Computed values

DFT (r2SCAN) predicts that a cubic Ca6ZrO8(311) slab [Fm-3m, no. 225] has a surface energy σ of 1.42 J m-2.
r2SCANh gives cubic Sm3Au3Sb4 [I-43d, no. 220] (remark: 4f levels left out) a calculated smallest direct gap of 1.20 eV and a calculated band gap including spin-orbit coupling of 0.96 eV.
DFT (r2SCAN) gives monoclinic Mg31WC48 [Cm, no. 8] a net spin moment of 0.00 μ_B/atom.
DFT (r2SCAN) gives CdMnCr4S8 [F-43m] a shear modulus G of 36 GPa and a Young modulus of 94 GPa.
DFT (r2SCAN) gives orthorhombic NiGaAlO4 [Imma, no. 74] a shear modulus G of 104 GPa and a Young modulus of 269 GPa.
DFT (r2SCAN) gives a Mg interstitial defect in monoclinic Zr6P2O [C2/m, no. 12] an E_b of one added Mg atom of -4.36 eV, a voltage on addition of one Mg atom of -2.18 V, a lattice volume expansion due to a single magnesium interstitial of 26.4 Å3 and a change in total magnetic moment of the cell on adding one Mg atom of 0.00 μ_B.
DD-r2SCANH with spin-orbit coupling gives tetragonal Na2HgO2 [I4/mmm, no. 139] a calculated E_gap of 4.01 eV.
DFT (r2SCAN) gives β-Si3N4 [P63/m, no. 176] (remark: with most of the surface rearranged) an elongation of the equilibrium crystal habit of 1.37, an equilibrium crystal shape (ECS) flatness of 1, a Wulff area ratio A_{hkl}/A_total for the dominant form of 59 %, a Wulff-averaged surface energy of 2.49 J m-2, a formation energy ΔE_f for a 5 nm crystallite of -1.073 eV/atom and an equilibrium crystal shape (ECS) sphericity Ψ of 0.924. Experimentally, Si3N4 (phase not stated) has a mean surface energy of 1.8 J/m² (clean powder).
DFT (r2SCAN) predicts that Ba3BiO6 [P21/c] has an E_f of -2.13 eV/atom.
an estimate of Ce³⁺'s light (r2SCAN+U ΔSCF and a learned potential's force constants, scaled to measurement) predicts that orthorhombic La2SiO4Se [Pbcm, no. 57] has an est. Ce(III) 5d-to-4f transition energy in emission of 3.42 eV.
DFT (r2SCAN) predicts that the (211) surface of Zr4Pd2N [Fd-3m] has a surface energy σ of 2.03 J m-2.
r2SCAN+rVV10 gives a monoclinic RbSb(10-1) slab [P21/c, no. 14] a surface energy σ of 0.27 J m-2.